LDA run on periodically repeated stack of (100)-oriented TiO2 and GeO2 layers on a common anatase lattice, period of 2 + 1 cation planes, relaxed to zero stress (remark: not checked against measurements) finished: energy relative to 0.667 anatase TiO2 + 0.333 rutile GeO2 = 114.2 meV per formula unit
HSE06 run on wurtzite GaN, O_N-V_N complex, charge +1, spin 1/2, about Cs symmetry, nucleus: O with 4 Ga at 1.97 to 2.10 Å, part of the defect, 2.1 Å from the atom with the most spin finished: isotropic ¹⁷O hyperfine coupling a = -108 MHz, axial ¹⁷O hyperfine coupling b (A∥ = a + 2b) = -8.70 MHz, quadrupole coupling eQVzz/h of ¹⁷O = 1.27 MHz, field-gradient asymmetry η = 0.03, net spin on the atom (in its Voronoi cell) = 0.071 electrons, net s spin on the atom (in its PAW sphere) = 0.012 electrons